When Zn3S2Se [Pmn2_1, No. 31] is calculated with DFT-PBEsol (remark: without LO-TO splitting), the ω_max(Γ) is 334 cm⁻¹.